Gd2Ni12As7 (P-6) by DFT-PBEsol => lattice constant a 9.240 Å, lattice constant c 3.799 Å